Simulation summary

We ran PBEsol+DMFT on RbFeO6I (P312, no. 149) and found that its largest local d moment surviving at long times in the paramagnet is 2.031 μB and its largest equal-time local magnetic moment of any d shell is 2.343 μB.
When the (100) facet of CsLiCdTe2 (cesium lithium cadmium telluride) (I-4m2, no. 119) (9.2 Å film) is calculated with HSE06, the valence band maximum below the vacuum level is 5.3 eV.